Computed values

Formula & Case & Method & Remark & net charge on the attacked B by Bader partitioning [e] & Partial charge (Bader) on the leaving N [e] & Atoms-in-molecules (AIM) net charge of the molecule's sulfur [e] & Bader charge q(H) of the transferred atom [e] \\
\hline
amorphous sp²-bonded BN & reaction B-N + H2S → B-SH + H-N of one molecule with one B-N bond, at one 1.46 Å bond picked as typical, with the attacked B bonded to 3 N, and the leaving N to 3 B at angles of 121° and 129° to the bond, with the molecule beside it, before it reacts & r2SCAN+rVV10 & the glass is a bond-switching model & 2.26 & -2.26 & -0.03 & -0.01 \\